Within LAK on r²SCAN geometries, a Zn atom (bonded to 3 O; 3.95 Å from the defect) at an O vacancy (charge 0; the missing O was bonded to 1 Ga and 2 Zn; nearest metals Ga at 1.5 Å, Zn at 1.7 Å, Zn at 1.9 Å, Ga at 2.7 Å and Ga at 2.7 Å) in amorphous InGaZnO4 (cooled at 270 K/ps) (remark: such values missed their lab check; a learned potential made the glass; includes a lasting rearrangement of the glass) is found to have a quadrupole coupling C_Q of ⁶⁷Zn of -51.7 MHz.